Calculated properties

| Formula | Case | Theory | Remark | Result |
|---|---|---|---|---|
| clean Cu(111) surface | one impact of a neutral 25 eV F atom, target at 0 K, bombarded at normal incidence, line of incidence 0.71 and 1.90 Å from two Cu atoms in the top surface plane, depth zero at the highest host atom, negative on the vacuum side | r2SCAN molecular dynamics | one trajectory, not a mean | kinetic energy of the projectile (at 0.5 fs) 26.96 eV; kinetic energy of the projectile (at 4.3 fs) 28.15 eV; kinetic energy of the projectile (at 8 fs) 28.13 eV; kinetic energy of the projectile (at 12.1 fs) 14.13 eV; kinetic energy of the projectile (at 12.8 fs) 11.50 eV; kinetic energy of the projectile (at 17.7 fs) 14.90 eV |
| β-Si3N4(0001) with 6.0 OH and 6.0 NH per nm² | one impact of a neutral 50 eV Ar atom, incident along the normal, on a line that passes 1.51 Å from H 1.1 Å above the top and 0.44 Å from H 0.5 Å above the top, slab at 0 K, depths below the host's highest atom, negative above it | r2SCAN molecular dynamics | one trajectory, not a mean | kinetic energy of the projectile (at 34.1 fs) 7.81 eV; kinetic energy of the projectile (at 68 fs) 2.01 eV; kinetic energy of the projectile (at 101.6 fs) 4.26 eV; kinetic energy of the projectile (at 138.4 fs) 5.99 eV; kinetic energy of the projectile (at 161.6 fs) 6.05 eV |
| bare Si(100), with buckled dimers (p(2×2)) | one impact of a neutral 25 eV Xe atom, incident along the normal, aimed at a point 0.1 Å from the highest Si atom, on a line that passes 0.10 Å from Si at the top and 1.82 Å from Si 1.4 Å below the top, slab at 0 K, depths below the host's highest atom, negative above it | r2SCAN molecular dynamics | one trajectory, not a mean | kinetic energy of the projectile (at 59.4 fs) 10.99 eV; kinetic energy of the projectile (at 75.9 fs) 8.17 eV; kinetic energy of the projectile (at 153.5 fs) 1.54 eV; kinetic energy of the projectile (at 278.4 fs) 1.00 eV; kinetic energy of the projectile (at 422.4 fs) 2.78 eV; kinetic energy of the projectile (at 509.4 fs) 3.46 eV |
| free sheet of graphene | one impact of a neutral 25 eV F atom, incident along the normal, aimed at a point 0.1 Å from the highest C atom, on a line that passes 0.10 Å from C at the top and 1.36 Å from C at the top, slab at 0 K, depths below the host's highest atom, negative above it | r2SCAN molecular dynamics | one trajectory, not a mean | kinetic energy of the projectile (at 63.1 fs) 0.40 eV |
| WSe2 in the monolayer limit | one impact of a neutral 25 eV Xe atom, along the surface normal, projectile path 0.51 Å from Se at the top and 1.48 Å from W 1.7 Å down from the top, 0 K slab, depths from the highest atom of the host, negative above it | r2SCAN molecular dynamics | one trajectory, not a mean | kinetic energy of the projectile (at 1.3 fs) 25.02 eV; kinetic energy of the projectile (at 11.6 fs) 24.97 eV; kinetic energy of the projectile (at 22.3 fs) 24.44 eV; kinetic energy of the projectile (at 33.4 fs) 21.45 eV; kinetic energy of the projectile (at 46.1 fs) 11.25 eV; kinetic energy of the projectile (at 49.3 fs) 8.41 eV |